First-principles data

ordered Sn0.5Si0.5O2 (Cmmm), in the GeSiO4 lattice by rigid-ion Morse (force field) → Voigt–Reuss–Hill shear modulus 167.4 GPa, Young's modulus (Voigt–Reuss–Hill average) 446.0 GPa
Pb4S2SeTe (P2/m) by DFT (PBE) → Voigt–Reuss–Hill shear modulus 26.99 GPa, Young's modulus (Voigt–Reuss–Hill average) 67.96 GPa, ν (Hill average) 0.259, aggregate compressional wave velocity VP 3.293 km s⁻¹, transverse sound velocity vt of the polycrystalline aggregate 1.878 km s⁻¹
Cu4PbP10 (R3m) by MACE-MPA-0 (machine-learned potential) → Voigt–Reuss–Hill shear modulus 26.36 GPa, Young's modulus (Voigt–Reuss–Hill average) 71.36 GPa, stiffness matrix element C11 113.6 GPa, stiffness matrix element C12 60.87 GPa, stiffness matrix element C13 59.59 GPa, stiffness matrix element C33 149.0 GPa
Al2ZnO4 (Fd-3m), in the ZnGa2O4 lattice by DFT (PBE) → Voigt–Reuss–Hill shear modulus 86.41 GPa, Young's modulus (Voigt–Reuss–Hill average) 208.5 GPa, stiffness matrix element C11 190.1 GPa, stiffness matrix element C12 82.47 GPa, stiffness matrix element C44 118.7 GPa [measured: unstrained Al2ZnO4 (gahnite, Fd-3m): shear modulus = 95.1 GPa (Voigt-Reuss-Hill average, Brillouin scattering); unstrained Al2ZnO4 (spinel, Fd-3m): Young's modulus = 242 GPa (ceramic, fully dense), C11 = 295 GPa (single crystal, 298 K, Brillouin scattering), C12 = 163 GPa (single crystal, 298 K, Brillouin scattering), C44 = 139 GPa (single crystal, 298 K, Brillouin scattering)]